crystal, space group, case, theory, remark, energy of formation [eV]
Ga₈P₅As₃, R3m, "neutral P vacancy (V_P) (site 5 of 5), 48-atom simulation cell, with respect to the elemental phases", SevenNet-0 (machine-learned potential), -, 2.5
CdAg₂GeTe₄, I4̄, "neutral Cd antisite on the Ge site (Cd_Ge), 32-atom simulation cell, with respect to the elemental phases", DFT (LDA), doubtful: it includes the strain energy of another functional's geometry, 0.0
Co2PtNi2Al3, Cmmm, "neutral Co vacancy, 32-atom cell, from the pure elements", PET-OMat-S (machine-learned potential), -, 0.6
K4H3F, Pm-3m, "neutral H vacancy, 32-atom cell, from the pure elements", DFT-PBEsol, -, 1.1
GaIn₃P₂As₂, Fmm2, "neutral Ga self-interstitial (Gaᵢ), 32-atom simulation cell, with respect to the elemental phases", optB88-vdW, doubtful: it includes the strain energy of another functional's geometry, 2.7
HfLi₂K₂Se₄, C2/m, "neutral Se vacancy (V_Se) (3-fold site), 27-atom simulation cell, with respect to the elemental phases", DFT-PBEsol, -, 3.6
SnIn₃, P4/mmm, "neutral B interstitial defect (Bᵢ), 32-atom supercell, In-rich conditions", r²SCAN+D3(BJ), doubtful, 2.1
Sn₂Al₂Ba, P4/nmm, "neutral Al antisite on the Sn site (Al_Sn) (4-fold site), 30-atom simulation cell, with respect to the elemental phases", r²SCAN+SOC, doubtful: it includes the strain energy of another functional's geometry, 0.4
Zn₅Mg₂S₇, R3m, "neutral S vacancy (V_S) (site 3 of 7), 42-atom simulation cell, with respect to the elemental phases", DFT-PBEsol, -, 3.9
Al₃Ga₅AsSb₇, Pmm2, "neutral Ga antisite on the Al site (Ga_Al) (site 2 of 3), 32-atom simulation cell, with respect to the elemental phases", r²SCAN+D4, -, 0.1
Zn5Se2Te3, Imm2, "neutral Zn vacancy (next to 3 Se and 1 Te), 30-atom cell, from the pure elements", SevenNet-l3i5 (machine-learned potential), -, 2.0
MgFe2, P63/mmc, "neutral Fe vacancy (site 2 of 2), 36-atom cell, Mg-rich", DFT-r2SCAN, -, 1.6
TiNb₂Hf₂C₅, R3m, "neutral Hf vacancy (V_Hf) (site 1 of 2), 40-atom simulation cell, with respect to the elemental phases", rev-vdW-DF2, doubtful: it includes the strain energy of another functional's geometry, 8.0
HfFePd6, P4/mmm, "neutral Pd-on-Hf antisite, 32-atom cell, from the pure elements", DFT-PBEsol, -, 3.6
SrCa2WN4, Pmn21, "neutral Sr vacancy, 32-atom cell, from the pure elements", DFT-PBEsol, -, 6.1
YAg5, F-43m, "neutral Ag-on-Y antisite, 24-atom cell, Ag-rich", MS1, doubtful: it includes the strain energy of another functional's geometry, 1.1
YVOSe2, C2/m, "neutral Y vacancy, 30-atom cell, from the pure elements", DFT-r2SCAN, -, 6.6
In₂AsSb, P1, "neutral As vacancy (V_As) (site 2 of 2), 32-atom simulation cell, with respect to the elemental phases", WC, doubtful: it includes the strain energy of another functional's geometry, 2.2
HgCdS₂, I4̄2d, "neutral S vacancy (V_S), 32-atom simulation cell, with respect to the elemental phases", r²SCAN+D3(BJ)+SOC, doubtful: it includes the strain energy of another functional's geometry, 2.2
MoNb₁₀, C2/m, "neutral Nb vacancy (V_Nb) (site 4 of 5), 33-atom supercell, Nb-rich conditions", DFT-PBEsol, -, 3.4
Ga₈Cu₄Y, C2/m, "neutral C interstitial defect (Cᵢ), 26-atom simulation cell, with respect to the elemental phases", BEEF-vdW, doubtful: it includes the strain energy of another functional's geometry, 2.5
Ag4Al3, R3, "neutral H interstitial, 28-atom cell, Ag-rich", PET-OMat-S (machine-learned potential), -, 0.7
Fe14GaGe, Cmmm, "neutral Fe vacancy (site 1 of 6), 32-atom cell, from the pure elements", DFT-PBEsol, -, 2.3
ZrIn₃Y₃Te₈, R3̄m, "neutral Te antisite on the Y site (Te_Y), 30-atom simulation cell, with respect to the elemental phases", DFT-PBEsol, -, 4.1
AlGaB₂P₄, Cm, "neutral B vacancy (V_B) (site 1 of 2), 32-atom simulation cell, with respect to the elemental phases", PET-OMat-S (machine-learned potential), -, 2.7
ZnCu₇, Fm3̄m, "neutral C interstitial defect (Cᵢ), 32-atom supercell, Cu-rich conditions", PET-OMat-S (machine-learned potential), -, 2.4
Pd2Se3, -, "neutral Pd-on-Se antisite (3-fold site) in a sheet, 20-atom cell, Pd-rich", DFT-HSE06, doubtful: it includes the strain energy of another functional's geometry, 1.1
Sn₃Ni₂, P6₃/mmc, "neutral Ni vacancy (V_Ni), 30-atom supercell, Sn-rich conditions", SevenNet-0 (machine-learned potential), -, 0.1
ZrTaIr6, P4/mmm, "neutral Zr-on-Ta antisite, 32-atom cell, from the pure elements", DFT-HSE06, doubtful: it includes the strain energy of another functional's geometry, -0.1
Mg2AuZn3, Fmmm, "neutral Mg vacancy (next to 4 Au, 2 Mg and 8 Zn), 36-atom cell, from the pure elements", DFT-r2SCAN, doubtful, 1.4
WMo3, P4/mmm, "neutral W-on-Mo antisite (next to 4 Mo and 4 W), 32-atom cell, Mo-rich", SevenNet-l3i5 (machine-learned potential), -, 0.1
MgGaInO₄, R3m, "neutral In antisite on the Ga site (In_Ga), 28-atom simulation cell, with respect to the elemental phases", PET-OMat-S (machine-learned potential), -, 1.3